At the DFT (PBE) level, orthorhombic Hf3P2Se2S in No. 38 (at 6 gigapascals) shows a distance from selenium to the furthest atom in its first coordination sphere of 2.592 Å and a volume change of -5.677 %.
According to DFT (PBE), a two-dimensional crystal of Hf2SnS3Se3 (biaxially strained in plane by -1.5%) has a calculated bandgap energy of 0.40 eV.
According to MACE-MPA-0 (machine-learned potential), rhombohedral Ni3Cu3Sn2 in No. 166 has an average volume per atom of 13.6 Å³/atom.
According to r2SCAN meta-GGA, orthorhombic Ti3Co2NiSi3 in No. 38 (+2.25% (001) biaxial strain) has a calculated bandgap energy of 0.00 eV.
According to DFT (PBEsol), tetragonal HfSi4C3Ge2 in No. 119 ([001] axis strained uniaxially by -1%) has an average volume per atom of 14.9 Å³/atom.
At the rev-vdW-DF2 level, orthorhombic germanium(II) fluoride (GeF2) in No. 62 shows a calculated density of 3.834 g cm⁻³, an average distance from each atom to its closest neighbor of 1.904 Å, a unit-cell edge length a of 8.338 Å, a length of lattice vector b of 5.310 Å, a unit cell dimension c of 4.329 Å and a closest interatomic contact involving germanium of 1.859 Å. In the lab, GeF2 (orthorhombic, P212121) shows a density of 3.64 g/cm³ (298 K).
At the r2SCAN meta-GGA level, hexagonal zirconium(III) nitride (ZrN) in No. 194 ([0001] axis strained uniaxially by +1%) shows an electronic DOS in a window of about ±0.2 eV centered on the Fermi energy of 0.276 states/eV per atom, an energy relative to the unstrained structure of 1.964 meV atom⁻¹ and a uniaxial stress σ (positive in tension) of 5.048 GPa.
At the r2SCAN meta-GGA level, cubic potassium hexabromostannate(IV) (+0.8% (001) biaxial strain) shows a CBM effective mass of 0.35 mₑ.
According to DFT (PBE), MoCoCdAl9 in P-6m2 (remark: doubtful: the average over energy may be far from the value at the Fermi level itself, and can even change the other way) has an electronic DOS in a window of about ±0.4 eV centered on the Fermi energy of 0.476 states/eV per atom.
At the DFT (PBE) level, CaCdHg6S8 in P-42m (at 8 GPa) shows a calculated min. direct gap of 0.423 eV.
According to DFT (PBEsol), monoclinic Ga4Al4N7Sb in No. 8 has an electronic DOS in a window of about ±0.4 eV centered on the Fermi energy of 0.086 states/eV per atom.
At the DFT (PBEsol) level, In2AuP3 in P3m1 shows a calculated density of 6.086 g cm⁻³, an average distance from each atom to its closest neighbor of 2.469 Å, a unit-cell edge length a of 4.089 Å, a unit cell dimension c of 9.788 Å and an average distance from the Au site to its 4 nearest neighbors of 2.414 Å.
At the PET-MAD-S 1.6+D3(BJ) (machine-learned potential) level, a two-dimensional crystal of LuInAsCl shows an in-plane ⟨Y_2D⟩ of 50.30 N/m.
At the r2SCAN meta-GGA level, a two-dimensional crystal of nickelous iodide (NiI2) shows an electron affinity (EA) of 4.63 eV.
According to DFT (PBEsol), rock-salt titanium(IV) carbide has a B_0 of 267 GPa. Measurements on it find a bulk modulus of 242 GPa (cubic, polycrystal, 293 K).
At the PBE+D3 level, B1 caesium bromide (remark: doubtful) shows a harmonic average of the effective mass of holes over crystal directions of 1.708 mₑ.
At the r2SCAN meta-GGA level, orthorhombic ordered In0.5Al0.5As in No. 38 (keeping the InAlSb2 lattice) shows an average distance from each atom to its closest neighbor of 2.669 Å and an average distance from the As site to its 5 nearest neighbors of 2.844 Å.
At the DFT (PBE) level, orthorhombic ordered Hf0.5Zr0.5S2 in No. 59 shows a CBM effective mass of 0.53 mₑ.
According to GW (G0W0 from LDA), trigonal InBN2 in No. 156 (at 6 gigapascals) has a calculated min. direct gap of 1.608 eV.
At the DFT (PBEsol) level, NaBeAs in P63/mmc shows a calculated bandgap energy of 1.26 eV.
At the PW91 level, SiGe in P3m1 (+2% uniaxial strain along [0001]) shows a calculated bandgap energy of 0.40 eV. In experiments on Si0.5Ge0.5 (alloy, amorphous), the optical gap is 1.43 eV (film, hydrogenated a-Si,Ge:H, about 50 at.% Ge, magnetron sputtered, Tauc plot).
At the SevenNet-l3i5 (machine-learned potential) level, rhombohedral Sc2CaZrO6 in No. 146 shows a B_0 of 148 GPa.
According to DFT (PBEsol), trigonal CdHgSTe in No. 156 ([0001] axis strained uniaxially by -1.2%) has an energy relative to the unstrained structure of 0.827 meV atom⁻¹ and a uniaxial stress σ (positive in tension) of -0.699 GPa.
At the mBJ level, TiYSc2O6 in R32 shows a magnetic moment per atom of 0.10 μB per atom.
According to r2SCAN+rVV10, trigonal PbZnS2 in No. 156 has a harmonic average of the effective mass of holes over crystal directions of 0.575 mₑ.
According to DFT (PBEsol), zinc-blende GaN in F-43m (+3% biaxial strain in the (110) plane, other dimensions held) has a calculated bandgap energy of 1.22 eV. Experiment gives unstrained GaN (cubic, F-43m) a band gap of 3.3 eV.
According to PBE+D3(BJ), ScSe in P-3m1 (-1% biaxial strain in the (0001) plane) has an out-of-plane strain normal to (0001) of 0.751 %.
According to PET-OMAD-S (machine-learned potential), a sheet of HfZrTiSe6 (-1.2% biaxial strain in its plane) has an energy relative to the unstrained structure of 2.388 meV atom⁻¹ and an average in-plane stress σ_2D (+ tensile, − compressive) of -0.853 N/m.
According to DFT (PBEsol), trigonal ordered ZnS0.5Se0.5 in No. 156 (+3% (0001) biaxial strain) has a unit-cell edge length a of 3.997 Å, a unit cell dimension c of 6.265 Å, a calculated density of 4.631 g cm⁻³, an average distance from each atom to its closest neighbor of 2.377 Å, a min. Zn–1NN distance of 2.330 Å and a distance from zinc to the furthest atom in its first coordination sphere of 2.455 Å.
At the DFT (PBEsol) level, HfNbO4 in P-4m2 (+3.6% uniaxial strain along [001]) shows a mean ε_trans of -0.409 %.
At the DFT (PBEsol) level, Cs2NiO2 in I4/mmm (-1.6% biaxial strain in the (001) plane) shows a largest on-site spin moment of 1.180 μB, an energy relative to the unstrained structure of 1.954 meV atom⁻¹ and an average in-plane stress (σ_xx + σ_yy)/2 (tensile > 0) of -0.690 GPa.
According to DFT (PBE), orthorhombic ordered Ga0.5Al0.5Sb in No. 31 has a calculated density of 4.709 g cm⁻³, an average distance from each atom to its closest neighbor of 2.688 Å, a unit-cell edge length a of 4.400 Å, a length of lattice vector b of 8.799 Å, a unit cell dimension c of 6.198 Å and an average distance from the Sb site to its 4 nearest neighbors of 2.691 Å.